Simulation summary

optB88-vdW predicts that the intermetallic LaRhIn2 (001) surface in Cmcm (d_slab = 15.8 Å) has a vacuum work function of 4.10 eV. HISS predicts that a (001) film of Li2CuSn2 (about 10 Å thick, with Zn for the outermost Li) has a vacuum work function of 4.48 eV. TM gives the (100) face of TaW2B4 (tantalum tungsten boride) in Immm (d_slab = 7.7 Å) a vacuum work function of 4.57 eV. DFT-LDA predicts that the fluorite-type AuGa2 (111) surface (d_slab = 14.0 Å) (remark: doubtful) has a vacuum work function of 4.48 eV. GGA-PBEsol gives the intermetallic Ca6Zn5Sn (001) surface in Immm (d_slab = 7.7 Å) a vacuum work function of 3.17 eV. r2SCAN meta-GGA predicts that a (110) slab of intermetallic Ti2FeIn (ca. 8 Å thick, in the ordered crystal's own setting) has a vacuum work function of 4.46 eV. HSEsol gives the intermetallic MnPt3 (0001) surface in P63/mmc (d_slab = 4.5 Å) a vacuum work function of 5.21 eV. HSE06 hybrid DFT predicts that the ordered Sn0.25Ge0.75 (10-10) surface in R-3 (d_slab = 9.0 Å) has a vacuum work function of 4.38 eV. r2SCAN meta-GGA predicts that a (101) slab of intermetallic W2Cr (roughly 12 Å in thickness, a {310} face of the cubic parent, outermost tungsten substituted with manganese) (remark: doubtful) has a vacuum work function of 4.21 eV. GGA-PBEsol gives the (110) face of Rb2Co2NiS4 (rubidium cobalt nickel sulfide) in Fmmm (d_slab = 7.3 Å) a vacuum work function of 3.69 eV. GGA-PBEsol predicts that the Cu2GeS2Te (100) surface in Imm2 (d_slab = 5.9 Å) has a vacuum work function of 5.25 eV. GGA-PBEsol gives the (001) face of TiVGe (titanium vanadium germanide) in I4/mmm (d_slab = 6.9 Å) a vacuum work function of 3.63 eV. HSE06 hybrid DFT predicts that the intermetallic CoAl3 (100) surface in P42/mnm (d_slab = 12.4 Å) has a vacuum work function of 4.30 eV. r2SCAN meta-GGA predicts that a (110) slab of intermetallic VRu (about 8 Å thick, with copper in place of the outermost ruthenium) has a vacuum work function of 4.33 eV. r2SCAN meta-GGA gives the intermetallic NiCd3 (111) surface in Pm-3m (d_slab = 7.1 Å) a vacuum work function of 4.39 eV. rVV10 gives a (100) slab of CuFeSb (copper iron antimonide) (about 8 Å thick, with gold in place of the outermost copper) a vacuum work function of 4.76 eV. vdW-DF-cx gives the (0001) surface of Rh3In4 in R-3m (14.5 Å film) a vacuum work function of 4.41 eV. MS-PBEl gives the intermetallic Ta5Ru (110) surface in P4/mmm (d_slab = 6.8 Å) a vacuum work function of 4.53 eV. GGA-PBEsol gives the (11-20) surface of Sc2SbS in R3m (5.6 Å film) a vacuum work function of 3.87 eV. DFT-LDA predicts that a (001) slab of intermetallic Nb8Pd (roughly 14 Å in thickness, a {110} face of the cubic parent, outermost niobium substituted with tantalum) has a vacuum work function of 4.96 eV. r2SCAN meta-GGA gives the tetragonal ZrAl3 (100) surface (d_slab = 10.0 Å) a vacuum work function of 4.35 eV. In experiments on ZrAl3 (phase not stated), the work function is 3.31 eV (1400 K, approximate). HSE06 hybrid DFT predicts that the intermetallic CaAu2GaAl (100) surface in P4/nmm (d_slab = 6.5 Å) has a vacuum work function of 3.91 eV. BEEF-vdW gives a (110) slab of intermetallic Ta5Nb4Pt (roughly 9 Å in thickness, a {110} face of the cubic parent, outermost niobium substituted with vanadium) a vacuum work function of 4.71 eV. HSE12s gives the (010) face of Y3Si (yttrium silicide) in Pnma (d_slab = 9.0 Å) a vacuum work function of 3.07 eV. vdW-DF2 gives the B31 NiSi (001) surface (d_slab = 11.0 Å) a vacuum work function of 4.87 eV. In the lab, NiSi (Pnma) shows a work function of 4.82 eV. r2SCAN meta-GGA predicts that the Nb3CN2 (001) surface in Immm (d_slab = 14.1 Å) has a vacuum work function of 3.19 eV. r2SCAN meta-GGA gives the intermetallic Zr6MoAg (100) surface in C2/m (d_slab = 4.7 Å) a vacuum work function of 3.82 eV. r2SCAN meta-GGA gives the intermetallic YPd2Zn4 (100) surface in P42/mnm (d_slab = 7.3 Å) a vacuum work function of 4.07 eV. r2SCAN meta-GGA predicts that the intermetallic Ir2Co (100) surface in C2/m (d_slab = 14.0 Å) has a vacuum work function of 4.99 eV. GGA-PBEsol predicts that the intermetallic MnPt3Cu (001) surface in Cmcm (d_slab = 5.8 Å) (remark: not the ground state) has a vacuum work function of 5.21 eV. GGA-PBEsol gives a (001) slab of intermetallic Hf2Pd2Au (~10 Å thick, indexed on the ordered crystal's axes, outermost Au replaced by Ag) a vacuum work function of 4.27 eV. GGA-PBEsol gives the (001) face of MgNi4As2 (magnesium nickel arsenide) in P42/mnm (d_slab = 5.5 Å) a vacuum work function of 4.54 eV.